compound  symmetry  system  measured  theory  result
As₄S₄  No. 15  -  As4S4 (realgar, P21/c): density = 3.56 g/cm³ (specific gravity)  r2SCAN+rVV10  ρ 3.54 g/cm^3; energy relative to the most stable decomposition products -8 meV per atom; atomization energy per atom 3.23 eV atom⁻¹
Mn₂NSe  No. 63  -  -  r²SCAN  ρ 5.08 g/cm^3; energy relative to the most stable decomposition products 103 meV per atom; atomization energy per atom 4.10 eV atom⁻¹; DOS(EF) 0.23 per eV per atom
ordered ZnGa₀.₅Al₀.₅  No. 166  -  -  r2SCAN+rVV10  ρ 6.15 g/cm^3; atomization energy per atom 2.47 eV atom⁻¹; DOS(EF) 0.282 per eV per atom
post-perovskite Fe₂O₃  No. 63  -  Fe2O3 (haematite (α), R-3c): density = 5.3 g/cm³  r2SCAN+U  ρ 5.55 g/cm^3; energy relative to the most stable decomposition products 176 meV per atom
FeNiB₂  No. 26  -  -  r²SCAN  ρ 7.10 g/cm^3; energy relative to the most stable decomposition products 8 meV per atom; atomization energy per atom 5.68 eV atom⁻¹; DOS(EF) 0.35 per eV per atom
SrNiAl₂  No. 63  -  -  r²SCAN  ρ 3.99 g/cm^3; energy relative to the most stable decomposition products 22 meV per atom; atomization energy per atom 3.85 eV atom⁻¹; DOS(EF) 0.49 per eV per atom
TiSnO₄  No. 7  -  -  r²SCAN  ρ 5.67 g/cm^3; energy relative to the most stable decomposition products 20 meV per atom; atomization energy per atom 5.80 eV atom⁻¹
YCuO3  Pnma  -  -  r2SCAN+U  ρ 5.89 g/cm^3; energy relative to the most stable decomposition products 63 meV per atom
La₄Sn₃  No. 220  -  -  HSE  ρ 6.37 g/cm^3; energy relative to the most stable decomposition products -16 meV per atom
Pb₇Bi₄Te₁₁Se₂  No. 2  -  -  r2SCAN+rVV10  ρ 7.59 g/cm^3; energy relative to the most stable decomposition products 41 meV per atom; atomization energy per atom 3.09 eV atom⁻¹
CO₂  No. 136  -  CO2 (cubic, Pa-3): density = 1.56 g/cm³ (194 K)  r²SCAN  ρ 1.65 g/cm^3; energy relative to the most stable decomposition products 8 meV per atom; atomization energy per atom 5.79 eV atom⁻¹
CaZnGaSi₅As₂  No. 164  -  -  r²SCAN  ρ 3.69 g/cm^3; energy relative to the most stable decomposition products 23 meV per atom; atomization energy per atom 3.92 eV atom⁻¹
TlOs2O2Br4  Cmmm  -  -  r2SCAN+rVV10  ρ 7.46 g/cm^3; energy relative to the most stable decomposition products 211 meV per atom; atomization energy per atom 3.96 eV atom⁻¹; DOS(EF) 0.34 per eV per atom
LiGa2Al  P4/mmm  -  -  r²SCAN  ρ 4.58 g/cm^3; energy relative to the most stable decomposition products 73 meV per atom; atomization energy per atom 2.86 eV atom⁻¹; DOS(EF) 0.28 per eV per atom
Cs₂PbMgTe₄  No. 121  -  -  r2SCAN+rVV10  ρ 5.35 g/cm^3; atomization energy per atom 2.93 eV atom⁻¹
GeSbAsTe  No. 160  -  -  r2SCAN+rVV10  ρ 6.10 g/cm^3; energy relative to the most stable decomposition products 60 meV per atom; atomization energy per atom 3.13 eV atom⁻¹; DOS(EF) 0.07 per eV per atom
ordered Ga₀.₂₅Al₀.₇₅As  No. 215  -  -  r²SCAN  ρ 4.09 g/cm^3; energy relative to the most stable decomposition products 3 meV per atom; atomization energy per atom 3.72 eV atom⁻¹
CeHfO₄  No. 15  -  -  r²SCAN  ρ 8.29 g/cm^3; atomization energy per atom 7.32 eV atom⁻¹
SiBC₂  No. 115  -  -  r²SCAN  ρ 3.06 g/cm^3; energy relative to the most stable decomposition products 415 meV per atom; atomization energy per atom 6.30 eV atom⁻¹; DOS(EF) 0.28 per eV per atom
MgGa₂SiAs₄  No. 121  -  -  r2SCAN+rVV10  ρ 4.46 g/cm^3; energy relative to the most stable decomposition products 15 meV per atom; atomization energy per atom 3.53 eV atom⁻¹
RuRh₃  No. 166  -  -  GGA-PBEsol  ρ 12.64 g/cm^3; energy relative to the most stable decomposition products 13 meV per atom; DOS(EF) 1.17 per eV per atom
NaSiB₆  No. 64  -  -  r2SCAN+rVV10  ρ 2.59 g/cm^3; atomization energy per atom 5.57 eV atom⁻¹
PbHgO3  P63/mmc  -  -  r²SCAN  ρ 6.93 g/cm^3; energy relative to the most stable decomposition products 275 meV per atom; atomization energy per atom 2.79 eV atom⁻¹; DOS(EF) 0.10 per eV per atom
BaZn2N2  I41/amd  -  -  r²SCAN  ρ 5.37 g/cm^3; atomization energy per atom 3.29 eV atom⁻¹
ilmenite-type NaNbO₃  -  -  NaNbO3 (perovskite type): density = 4.556 g/cm³ (X-ray cell volume)  r²SCAN  ρ 4.25 g/cm^3; atomization energy per atom 5.95 eV atom⁻¹
hexagonal NiSe  -  -  density = 7.2 g/cm³ (hexagonal, 298 K)  r²SCAN  ρ 7.05 g/cm^3; energy relative to the most stable decomposition products -30 meV per atom
V₂O₅  No. 11  non-spin-polarized  V2O5 (Pmmn): density = 3.35 g/cm³ (298 K)  r2SCAN+U+rVV10  ρ 3.54 g/cm^3
RuSe₂  No. 205  -  density = 8.25 g/cm³ (pyrite), cohesive energy = 4.59 eV per atom (heats of formation)  r²SCAN  ρ 8.08 g/cm^3; energy relative to the most stable decomposition products -186 meV per atom; atomization energy per atom 4.31 eV atom⁻¹
HfSe  No. 187  -  -  r²SCAN  ρ 11.06 g/cm^3; energy relative to the most stable decomposition products -61 meV per atom; atomization energy per atom 5.78 eV atom⁻¹; DOS(EF) 0.06 per eV per atom
Ge₃N₄  No. 215  -  Ge3N4 (rhombohedral, R-3): density = 5.25 g/cm³ (pycnometry)  r²SCAN  ρ 5.57 g/cm^3; energy relative to the most stable decomposition products 184 meV per atom; atomization energy per atom 4.38 eV atom⁻¹
Hf₃Ta₂CuSn₃  No. 193  -  -  r²SCAN  ρ 12.61 g/cm^3; energy relative to the most stable decomposition products -9 meV per atom; atomization energy per atom 5.71 eV atom⁻¹; DOS(EF) 0.60 per eV per atom
Mg₂VCO₂  No. 139  -  -  r²SCAN  ρ 4.30 g/cm^3; energy relative to the most stable decomposition products 80 meV per atom; atomization energy per atom 5.67 eV atom⁻¹; DOS(EF) 0.16 per eV per atom